Crystal & Space group & Case & experiment & Method & Remark & Result \\
\hline
GeSiO4 & Cmmm & (010) surface, 12.3 Å film & - & MS2 & - & electron affinity 5.36 eV \\
rhombohedral InO3Sc & R-3 & - & - & r²SCAN & - & formation energy -2.82 eV per atom \\
HfSiO4 & P21 & - & HfSiO4 (hafnon (zircon structure), I41/amd): formation enthalpy = -2050.6 kJ/mol (298 K, drop solution calorimetry) & r²SCAN & doubtful: it includes the strain energy of another functional's geometry & formation energy -3.19 eV per atom \\
VCl3 & - & sheet & - & r²SCAN & doubtful & work function 6.12 eV \\
silicon disulfide & - & (110)-cut slab, thickness: approx. 10 Å & - & HSE06@PBE & - & electron affinity 3.95 eV \\
orthorhombic zirconium diphosphide & Pnma & - & - & PBEsol & - & density of states within about 0.4 eV of the Fermi level 0.187 states/eV per atom \\
orthorhombic Au2Cs3Ge8Rb3 & Pmm2 & - & - & PW91 & - & calculated band gap 0.78 eV \\
orthorhombic CdMg2O4Zn & Pmm2 & neutral Zn vacancy, 32-atom host supercell, chemical potentials taken from the elemental phases & - & r²SCAN & - & formation energy 4.50 eV \\
rhombohedral Au2MgPbSn2 & R3m & (11-20) facet, 6.9 Å thick & - & MACE-MPA-0 (machine-learned potential) & - & surface energy 0.51 J/m² \\
ruthenium & - & (10-10)-cut slab, thickness: approx. 12 Å & - & r²SCAN & - & work function 4.81 eV \\
FeTeS & Pmn21 & (010) surface, 4.9 Å film & - & r²SCAN & doubtful & work function 5.11 eV \\
orthorhombic Si2TaTi & Cmmm & (100) facet, 7.1 Å thick & - & revPBE & doubtful & density of states within about 0.2 eV of the Fermi level 0.716 states/eV per atom \\
wurtzite indium antimonide & - & (11-20) facet, 9.4 Å thick & - & PBE & - & surface energy 0.30 J/m² \\
trigonal RuSiW & P31m & neutral W vacancy, 27-atom host supercell, chemical potentials taken from the elemental phases & - & r²SCAN & - & formation energy 1.22 eV \\
tetragonal AlGaTi & I4_1md & neutral antisite Ti on the Al sublattice (next to 2 Al, 6 Ga and 4 Ti), 24-atom host supercell, chemical potentials taken from the elemental phases & - & PBEsol & - & formation energy 0.29 eV \\
orthorhombic MoNbS8Ta2 & Pmmm & - & - & PBE & - & net magnetic moment 0.06 μB per atom \\